Computed values

Crystal; Symmetry; System; Method; Remark; γ_surf [J/m^2]
hexagonal Ra3Sr3Sb2N2; P6_3/mmc; (10-10) surface; r2SCAN+rVV10; may be polar; 0.70
rutile magnesium fluoride; P4_2/mnm; (101) surface; r2SCAN; -; 0.90
spinel mercury chromite; -; (311) surface; r2SCAN+U; may be polar; 1.49
tetragonal hafnium diantimonide; P4/nmm; (100) surface; r2SCAN+rVV10; -; 0.91